DFT results

## La₃NSe₃ (space group Pnma, orthorhombic)
HSE06 results
calculated minimum direct energy gap: 1.86 eV
calculated Eg (with SOC): 1.82 eV

## AsP₂Zr₃ (space group P6₃/mmc, hexagonal)
r2SCAN results
interband imaginary permittivity ε″ at 0.5 eV: 75
interband imaginary permittivity ε″ at 0.75 eV: 50
interband imaginary permittivity ε″ at 1 eV: 36
interband imaginary permittivity ε″ at 1.25 eV: 33
interband imaginary permittivity ε″ at 1.5 eV: 22
interband imaginary permittivity ε″ at 2 eV: 11

## Ga₂Sr₃ (space group C2/c, monoclinic)
r2SCAN results
remark: metallic, and in good metals electrons carry most of the heat
ratio of bulk to shear moduli (K/G): 2.12
speed of longitudinal sound waves: 3.30 km s⁻¹
vt: 1.77 km s⁻¹
average sound velocity: 1.98 km s⁻¹
θD: 185 K
minimum lattice contribution to the thermal conductivity: 0.37 W/mK

## CrF₆NaZn (space group P3̄1c, trigonal)
r2SCAN+U results
average volume per atom: 13 Å³/atom

## Fr(O2)4 (space group Immm)
r2SCAN results
2p-projected electron count per O site in the occupied bands: 3.9
VBM-referenced center of mass of the occupied O 2p partial DOS: -6.10 eV

## Fe₆Ga (space group R3̄m, rhombohedral)
r2SCAN results
average volume per atom: 12 Å³/atom

## Ca₂N₂Zn (space group I4/mmm, tetragonal)
r2SCAN results
first-order pressure coefficient of the electronic gap: -26.2 meV/GPa
calculated volume deformation potential of the band gap aV: 2.26 eV
calculated aV (lowest direct gap): -0.79 eV
incompressibility K: 86.6 GPa

## AlLa₂Ni₃Si₄ (space group P4̄m2, tetragonal)
r2SCAN results
remark: metallic, and in good metals electrons carry most of the heat
ratio of bulk to shear moduli (K/G): 1.71
speed of longitudinal sound waves: 6.09 km s⁻¹
vt: 3.49 km s⁻¹
average sound velocity: 3.87 km s⁻¹
θD: 451 K
minimum lattice contribution to the thermal conductivity: 1.1 W/mK

## AuIn₇Sr₂ (space group P4mm, tetragonal)
r2SCAN results
interband imaginary permittivity ε″ at 3 eV: 15
interband imaginary permittivity ε″ at 5 eV: 3.3

## LaZn (space group Pnma, orthorhombic)
r2SCAN results
interband imaginary permittivity ε″ at 0.5 eV: 89
interband imaginary permittivity ε″ at 0.75 eV: 53
interband imaginary permittivity ε″ at 1 eV: 44
interband imaginary permittivity ε″ at 1.25 eV: 36
interband imaginary permittivity ε″ at 1.5 eV: 36
interband imaginary permittivity ε″ at 2 eV: 21

## BaFeCd2H8 (space group P-3m1)
r2SCAN results
mean net atomic charge of Ba from Bader analysis: 1.48 e
mean net atomic charge of Fe from Bader analysis: 0.37 e
mean net atomic charge of Cd from Bader analysis: 0.85 e
mean net atomic charge of H from Bader analysis: -0.45 e

## Ni₇O₂₄P₆ (space group C2/m, monoclinic)
HSE06 results
magnitude of the largest Ni magnetic moment within atomic spheres: 1.68 μB

## LaCd3P3 (space group P63/mmc)
r2SCAN results
⟨V_Bader⟩(La): 21.6 Å3
⟨V_Bader⟩(Cd): 21.7 Å3
⟨V_Bader⟩(P): 28.0 Å3

## As₂F₁₂Mn (space group P1̄, triclinic)
r2SCAN+U+rVV10 results
average spin moment per Mn atom including induced moments: 5 μB

## KSc2F7 (space group Cmmm)
r2SCAN results
⟨V_Bader⟩(K): 20.0 Å3
⟨V_Bader⟩(Sc): 7.9 Å3
⟨V_Bader⟩(F): 14.6 Å3

## Ba₅Ga₃ (space group I4/mcm, tetragonal)
r2SCAN results
calculated density: 4.58 g/cm^3